compound & space group & theory & calculated VBM–CBM gap [eV] \\
\hline
KCuFe$_2$O$_4$ & P$\bar{3}$m1 & r²SCAN+U & 0.98 \\